Simulation summary

compound & system & functional & remark & lower limit of log10 of the uptake rate on bare SiGe over that on SiO2 (400 °C) & lower limit of log10 of the uptake rate on bare SiGe over that on SiO2 (500 °C) & lower limit of log10 of the uptake rate on bare SiGe over that on SiO2 (600 °C) & upper limit of log10 of the uptake rate on bare SiGe over that on SiO2 (400 °C) & upper limit of log10 of the uptake rate on bare SiGe over that on SiO2 (500 °C) & upper limit of log10 of the uptake rate on bare SiGe over that on SiO2 (600 °C) \\
\hline
bare Si0.5Ge0.5(100), with buckled dimers (p(2×2)) versus amorphous SiO2 with 4.1 OH per nm² & initial uptake of Ge2H6 with no inhibitor, precursor supplied at 10 Pa & transition-state theory on optB88-vdW//r²SCAN+rVV10 (no better than guessing on published processes) & r2SCAN+rVV10 missed its lab check on sticking probabilities; first steps on ideal surfaces, not a film's selectivity; one patch of a glass that a learned potential made; the limits are for a further step that takes 1 s or no time; the slab has a lower form; this approach missed its lab check on selectivity; uptake on bare SiGe may be too low & 8.2 & 5.5 & 4.5 & 9.7 & 8.4 & 7.4 \\